Computed values

PET-OMat-S (machine-learned potential) run on GaInN4Sc2 (P2_1/m, #11), -0.8% isotropic strain within the (001) plane finished: energy relative to the unstrained cell = 1.924 meV/atom, mean in-plane stress, positive in tension = -3.391 GPa
GFN1-xTB (tight binding) run on ordered In0.5Ga0.5As (P3m1, #156), +1.6% isotropic strain within the (0001) plane finished: energy relative to the unstrained cell = 4.070 meV/atom, mean in-plane stress, positive in tension = 1.579 GPa
PET-OMAD-S (machine-learned potential) run on ordered Sn0.25Si0.25Ge0.5 (Cm, #8), -2% isotropic strain within the (100) plane finished: energy relative to the unstrained cell = 7.360 meV/atom, mean in-plane stress, positive in tension = -2.409 GPa
PET-OMat-S (machine-learned potential) run on PbSnSeTe (R3m), -3.6% biaxial strain in the (0001) plane finished: energy relative to the unstrained cell = 13.35 meV/atom, mean in-plane stress, positive in tension = -1.811 GPa
PBEsol run on PbSrTi2O6 (Fm-3m), +2% uniaxial strain along [001], other dimensions held finished: energy relative to the unstrained cell = 4.280 meV/atom, uniaxial stress, positive in tension = 5.991 GPa
MACE-MPA-0 (machine-learned potential) run on Ag2Sn2SrZr (R3m, #160), -1.6% isotropic strain within the (0001) plane finished: energy relative to the unstrained cell = 4.213 meV/atom, mean in-plane stress, positive in tension = -1.639 GPa
r2SCAN run on GaSe, sheet, +2% biaxial strain in its plane finished: energy relative to the unstrained cell = 7.005 meV/atom, mean in-plane stress, positive in tension = 1.861 N/m
SCC-DFTB (tight binding) run on 2H-Si, ε_[1-100] = +0.5%, uniaxial finished: energy relative to the unstrained cell = 0.256 meV/atom, uniaxial stress, positive in tension = 0.804 GPa
PBEsol run on HgSSeZn (Pmm2, #25), +3% isotropic strain within the (001) plane finished: energy relative to the unstrained cell = 7.459 meV/atom, mean in-plane stress, positive in tension = 1.667 GPa
PBE run on ordered Mg0.5Cd0.5S (P3m1, #156), ε_[1-100] = +0.5%, uniaxial finished: energy relative to the unstrained cell = 0.074 meV/atom, uniaxial stress, positive in tension = 0.257 GPa
PET-OMAD-S+D3(BJ) (machine-learned potential) run on B6Ba (Pm-3m, #221), -1.2% isotropic strain within the (110) plane finished: energy relative to the unstrained cell = 3.607 meV/atom, mean in-plane stress, positive in tension = -4.560 GPa
r2SCAN run on AlInN8Y6 (C2/m, #12), ε_[100] = -0.75%, uniaxial finished: energy relative to the unstrained cell = 0.747 meV/atom, uniaxial stress, positive in tension = -2.341 GPa